First-principles data

1. NiPt<sub>6</sub>Mn<sub>2</sub> (space group No. 69), (001) facet, 17.4-Å-thick slab: DFT (PBEsol) (remark: not the ground state) surface energy γ 2.35 J m⁻²
2. Zn<sub>2</sub>Cd<sub>3</sub>S<sub>3</sub>Te<sub>2</sub> (space group No. 119), (100) facet, 4.2-Å-thick slab: DFT (PBEsol) surface energy γ 0.29 J m⁻²
3. Li<sub>2</sub>HCl (space group No. 166), (11-20) facet, 8.3-Å-thick slab: r2SCAN+D3(BJ) (remark: doubtful: it includes the strain energy of another functional's geometry) surface energy γ 0.49 J m⁻²
4. Ag<sub>3</sub>Ca<sub>3</sub>As<sub>2</sub>Sb (space group No. 189), (10-10) facet, 6.2-Å-thick slab: vdW-DF2 (remark: doubtful: it includes the strain energy of another functional's geometry) surface energy γ 0.79 J m⁻²
5. Ni<sub>3</sub>Mg<sub>2</sub>As (space group No. 194), (10-10) facet, 12.9-Å-thick slab: DFT (PBEsol) surface energy γ 1.65 J m⁻²
6. RuMnNbTi (space group No. 99), (110) facet, 15.0-Å-thick slab: DFT (PBEsol) surface energy γ 2.85 J m⁻²
7. VTaB<sub>3</sub> (space group No. 63), (001) facet, 9.1-Å-thick slab: optB88-vdW (remark: doubtful: it includes the strain energy of another functional's geometry) surface energy γ 3.29 J m⁻²
8. CaZnGe (space group P-62m), (10-10) surface, 6.0 Å film: SevenNet-l3i5 (machine-learned potential) surface energy γ 0.78 J m⁻²